Simulation summary

Br trapped at a vacancy in Mo (Im-3m) (Br next to 14 Mo, including the vacancy's formation, Br taken from Br2 gas) was studied in r2SCAN (remark: not checked against measurements), where its solution energy (without zero-point energy) equals 3.49 eV and its solution energy (with zero-point energy) equals 3.49 eV.